Q: What does r2SCAN+rVV10 shifted to the HSE06 gap give for orthorhombic C₁₀H₁₈N₄O₃ (space group Cmcm)?
A: The onset of direct absorption at 1 per μm is 3.88 eV, the calculated onset above band gap is 0.02 eV, the onset of direct absorption at 10 per μm is 4.31 eV, the direct absorption at 589 nm is 0.00 per μm and the efficiency of an ideal solar cell 0.5 μm thick by direct absorption is 0.1 %.

Q: What does r2SCAN shifted to the HSE06 gap give for monoclinic O₆TaTiY (space group P2₁/c)?
A: The onset of direct absorption at 1 per μm is 5.41 eV, the calculated onset above band gap is 0.22 eV, the onset of direct absorption at 10 per μm is 5.55 eV, the direct absorption at 589 nm is 0.00 per μm and the efficiency of an ideal solar cell 0.5 μm thick by direct absorption is 0.0 %.

Task: estimate the r2SCAN+rVV10 shifted to the HSE06 gap result for orthorhombic ordered RbK₀.₅Li₀.₅Te (space group Ibam).
Answer: onset of direct absorption at 1 per μm 2.93 eV, calculated onset above band gap 0.08 eV, onset of direct absorption at 10 per μm 3.72 eV, direct absorption at 589 nm 0.00 per μm and efficiency of an ideal solar cell 0.5 μm thick by direct absorption 5.3 %

Task: estimate the r2SCAN shifted to the HSE06 gap result for monoclinic Ga₂Na₂O₃ (space group C2/m).
Answer: onset of direct absorption at 1 per μm 3.77 eV, calculated onset above band gap 0.07 eV, onset of direct absorption at 10 per μm 4.43 eV, direct absorption at 589 nm 0.00 per μm and efficiency of an ideal solar cell 0.5 μm thick by direct absorption 0.3 %

Task: estimate the r2SCAN+rVV10 shifted to the HSE06 gap result for monoclinic C₂H₁₄N₂O₆P₂ (space group P2₁/c).
Answer: onset of direct absorption at 1 per μm 8.25 eV, calculated onset above band gap 0.34 eV, onset of direct absorption at 10 per μm 8.59 eV, direct absorption at 589 nm 0.00 per μm and efficiency of an ideal solar cell 0.5 μm thick by direct absorption 0.0 %

Task: estimate the r2SCAN shifted to the HSE06 gap result for orthorhombic K₂Li₁₄O₁₄Zr₃ (space group Immm).
Answer: onset of direct absorption at 1 per μm 6.28 eV, calculated onset above band gap 0.15 eV, onset of direct absorption at 10 per μm 6.70 eV, direct absorption at 589 nm 0.00 per μm and efficiency of an ideal solar cell 0.5 μm thick by direct absorption 0.0 %

Q: What does r2SCAN+rVV10 shifted to the HSE06 gap give for C9H15N3O6S (space group P-1)?
A: The onset of direct absorption at 1 per μm is 3.24 eV, the calculated onset above band gap is 0.02 eV, the onset of direct absorption at 10 per μm is 3.39 eV, the direct absorption at 589 nm is 0.00 per μm and the efficiency of an ideal solar cell 0.5 μm thick by direct absorption is 2.6 %.

Task: estimate the r2SCAN shifted to the HSE06 gap result for Sr2PO3N (space group Pnma).
Answer: onset of direct absorption at 1 per μm 5.78 eV, calculated onset above band gap 0.53 eV, onset of direct absorption at 10 per μm 6.41 eV, direct absorption at 589 nm 0.00 per μm and efficiency of an ideal solar cell 0.5 μm thick by direct absorption 0.0 %

Task: estimate the r2SCAN shifted to the HSE06 gap result for triclinic Hf₂N₂O (space group P1).
Answer: onset of direct absorption at 1 per μm 3.62 eV, calculated onset above band gap 0.46 eV, onset of direct absorption at 10 per μm 4.23 eV, direct absorption at 589 nm 0.00 per μm and efficiency of an ideal solar cell 0.5 μm thick by direct absorption 1.2 %

Task: estimate the r2SCAN shifted to the HSE06 gap result for tetragonal Ag₂O₁₂P₄Sr (space group P4/nbm).
Answer: onset of direct absorption at 1 per μm 5.83 eV, calculated onset above band gap 1.22 eV, onset of direct absorption at 10 per μm 7.73 eV, direct absorption at 589 nm 0.00 per μm and efficiency of an ideal solar cell 0.5 μm thick by direct absorption 0.0 %

Q: What does r2SCAN+rVV10 shifted to the HSE06 gap give for tetragonal ordered Na₀.₅Li₀.₅Br (space group I4̄2d)?
A: The onset of direct absorption at 1 per μm is 5.69 eV, the calculated onset above band gap is 0.05 eV, the onset of direct absorption at 10 per μm is 6.28 eV, the direct absorption at 589 nm is 0.00 per μm and the efficiency of an ideal solar cell 0.5 μm thick by direct absorption is 0.0 %.

Q: What does r2SCAN+rVV10 shifted to the HSE06 gap give for hexagonal Cl₂HNp (space group P6₃/mmc)?
A: The onset of direct absorption at 1 per μm is 3.47 eV, the calculated onset above band gap is 0.00 eV, the onset of direct absorption at 10 per μm is 3.49 eV, the direct absorption at 589 nm is 0.00 per μm and the efficiency of an ideal solar cell 0.5 μm thick by direct absorption is 1.4 %.

Q: What does r2SCAN+rVV10 shifted to the HSE06 gap give for monoclinic AlCl₂CuI₂ (space group C2)?
A: The onset of direct absorption at 1 per μm is 4.42 eV, the calculated onset above band gap is 0.28 eV, the onset of direct absorption at 10 per μm is 5.02 eV, the direct absorption at 589 nm is 0.00 per μm and the efficiency of an ideal solar cell 0.5 μm thick by direct absorption is 0.0 %.

Task: estimate the r2SCAN shifted to the HSE06 gap result for orthorhombic B₂Ba₄N₄O (space group Cmce).
Answer: onset of direct absorption at 1 per μm 4.27 eV, calculated onset above band gap 0.27 eV, onset of direct absorption at 10 per μm 4.56 eV, direct absorption at 589 nm 0.00 per μm and efficiency of an ideal solar cell 0.5 μm thick by direct absorption 0.0 %

Task: estimate the r2SCAN+rVV10 shifted to the HSE06 gap result for orthorhombic BrCl₂Tl₃ (space group Immm).
Answer: onset of direct absorption at 1 per μm 2.90 eV, calculated onset above band gap 0.03 eV, onset of direct absorption at 10 per μm 3.88 eV, direct absorption at 589 nm 0.00 per μm and efficiency of an ideal solar cell 0.5 μm thick by direct absorption 5.5 %

Q: What does r2SCAN shifted to the HSE06 gap give for tetragonal FInO (space group P4₁2₁2)?
A: The onset of direct absorption at 1 per μm is 3.73 eV, the calculated onset above band gap is 0.53 eV, the onset of direct absorption at 10 per μm is 5.10 eV, the direct absorption at 589 nm is 0.00 per μm and the efficiency of an ideal solar cell 0.5 μm thick by direct absorption is 0.4 %.

Q: What does r2SCAN shifted to the HSE06 gap give for AcScO2S (space group P4mm)?
A: The onset of direct absorption at 1 per μm is 4.94 eV, the calculated onset above band gap is 0.43 eV, the onset of direct absorption at 10 per μm is 5.25 eV, the direct absorption at 589 nm is 0.00 per μm and the efficiency of an ideal solar cell 0.5 μm thick by direct absorption is 0.0 %.

Task: estimate the r2SCAN shifted to the HSE06 gap result for Li2S5O16 (space group C2/c).
Answer: onset of direct absorption at 1 per μm 7.50 eV, calculated onset above band gap 0.58 eV, onset of direct absorption at 10 per μm 8.34 eV, direct absorption at 589 nm 0.00 per μm and efficiency of an ideal solar cell 0.5 μm thick by direct absorption 0.0 %

Q: What does r2SCAN shifted to the HSE06 gap give for CsHP2O6 (space group P-1)?
A: The onset of direct absorption at 1 per μm is 8.03 eV, the calculated onset above band gap is 0.79 eV, the onset of direct absorption at 10 per μm is 9.26 eV, the direct absorption at 589 nm is 0.00 per μm and the efficiency of an ideal solar cell 0.5 μm thick by direct absorption is 0.0 %.

Task: estimate the r2SCAN+rVV10 shifted to the HSE06 gap result for monoclinic CsORbSSeSi (space group C2/m).
Answer: onset of direct absorption at 1 per μm 4.33 eV, calculated onset above band gap 0.22 eV, onset of direct absorption at 10 per μm 4.92 eV, direct absorption at 589 nm 0.00 per μm and efficiency of an ideal solar cell 0.5 μm thick by direct absorption 0.0 %

Q: What does r2SCAN+rVV10 shifted to the HSE06 gap give for tetragonal Br₂Cl₄Rb₂Se (space group I4/mmm)?
A: The onset of direct absorption at 1 per μm is 3.06 eV, the calculated onset above band gap is 0.48 eV, the onset of direct absorption at 10 per μm is 3.13 eV, the direct absorption at 589 nm is 0.00 per μm and the efficiency of an ideal solar cell 0.5 μm thick by direct absorption is 3.2 %.

Q: What does r2SCAN+U+rVV10 shifted to the HSE06 gap give for trigonal Br₆CaCs₂Mn (space group P3̄m1)?
A: The onset of direct absorption at 1 per μm is 4.86 eV, the calculated onset above band gap is 0.23 eV, the onset of direct absorption at 10 per μm is 5.58 eV, the direct absorption at 589 nm is 0.00 per μm and the efficiency of an ideal solar cell 0.5 μm thick by direct absorption is 0.0 %.

Q: What does r2SCAN+rVV10 shifted to the HSE06 gap give for triclinic Cl₆HU (space group P1̄)?
A: The onset of direct absorption at 1 per μm is 4.70 eV, the calculated onset above band gap is 1.14 eV, the onset of direct absorption at 10 per μm is 4.95 eV, the direct absorption at 589 nm is 0.00 per μm and the efficiency of an ideal solar cell 0.5 μm thick by direct absorption is 0.1 %.

Task: estimate the r2SCAN shifted to the HSE06 gap result for Sn(SeO3)2 (space group P21/c).
Answer: onset of direct absorption at 1 per μm 5.31 eV, calculated onset above band gap 0.36 eV, onset of direct absorption at 10 per μm 5.62 eV, direct absorption at 589 nm 0.00 per μm and efficiency of an ideal solar cell 0.5 μm thick by direct absorption 0.0 %

Task: estimate the r2SCAN shifted to the HSE06 gap result for tetragonal AcAs₂O₈Y (space group I4̄).
Answer: onset of direct absorption at 1 per μm 5.98 eV, calculated onset above band gap 0.11 eV, onset of direct absorption at 10 per μm 6.60 eV, direct absorption at 589 nm 0.00 per μm and efficiency of an ideal solar cell 0.5 μm thick by direct absorption 0.0 %

Task: estimate the r2SCAN+rVV10 shifted to the HSE06 gap result for triclinic C₁₇H₁₁Cl₂CuN₃ (space group P1̄).
Answer: onset of direct absorption at 1 per μm 3.01 eV, calculated onset above band gap 0.00 eV, onset of direct absorption at 10 per μm 3.99 eV, direct absorption at 589 nm 0.00 per μm and efficiency of an ideal solar cell 0.5 μm thick by direct absorption 2.4 %

Task: estimate the r2SCAN+rVV10 shifted to the HSE06 gap result for monoclinic F₅KN₂O₂S (space group P2₁/m).
Answer: onset of direct absorption at 1 per μm 5.54 eV, calculated onset above band gap 0.05 eV, onset of direct absorption at 10 per μm 5.83 eV, direct absorption at 589 nm 0.00 per μm and efficiency of an ideal solar cell 0.5 μm thick by direct absorption 0.0 %

Task: estimate the r2SCAN shifted to the HSE06 gap result for tetragonal Li₅O₄Tl (space group P4₂/nmc).
Answer: onset of direct absorption at 1 per μm 3.36 eV, calculated onset above band gap 0.06 eV, onset of direct absorption at 10 per μm 3.68 eV, direct absorption at 589 nm 0.00 per μm and efficiency of an ideal solar cell 0.5 μm thick by direct absorption 1.9 %

Q: What does r2SCAN+U shifted to the HSE06 gap give for orthorhombic H₂Mn₂O₅S (space group Pnma)?
A: The onset of direct absorption at 1 per μm is 5.32 eV, the calculated onset above band gap is 0.26 eV, the onset of direct absorption at 10 per μm is 5.95 eV, the direct absorption at 589 nm is 0.00 per μm and the efficiency of an ideal solar cell 0.5 μm thick by direct absorption is 0.0 %.

Q: What does r2SCAN+rVV10 shifted to the HSE06 gap give for trigonal Br₆RbScZn (space group P312)?
A: The onset of direct absorption at 1 per μm is 4.29 eV, the calculated onset above band gap is 0.01 eV, the onset of direct absorption at 10 per μm is 4.54 eV, the direct absorption at 589 nm is 0.00 per μm and the efficiency of an ideal solar cell 0.5 μm thick by direct absorption is 0.0 %.

Q: What does r2SCAN shifted to the HSE06 gap give for CsKSnF6 (space group P312)?
A: The onset of direct absorption at 1 per μm is 8.28 eV, the calculated onset above band gap is 0.45 eV, the onset of direct absorption at 10 per μm is 8.62 eV, the direct absorption at 589 nm is 0.00 per μm and the efficiency of an ideal solar cell 0.5 μm thick by direct absorption is 0.0 %.

Q: What does r2SCAN+rVV10 shifted to the HSE06 gap give for triclinic C₁₄H₁₀ClNO₃S (space group P1̄)?
A: The onset of direct absorption at 1 per μm is 4.59 eV, the calculated onset above band gap is 0.98 eV, the onset of direct absorption at 10 per μm is 4.69 eV, the direct absorption at 589 nm is 0.00 per μm and the efficiency of an ideal solar cell 0.5 μm thick by direct absorption is 0.1 %.